Simulation summary

Pm-3m LiTl(110) on P4/mmm PdHg(101) by r²SCAN+rVV10 => ideal work of separation (W_sep) 1.61 J/m^2, shortest nearest-neighbour distance across the interface 2.55 Å, Φ(film) − Φ(substrate) -1.09 eV
hexagonal Mo2GaC(10-10) grown on tetragonal TiAl(001) by r²SCAN+rVV10 => ideal work of separation (W_sep) 3.78 J/m^2, shortest nearest-neighbour distance across the interface 2.11 Å, Φ(film) − Φ(substrate) -0.44 eV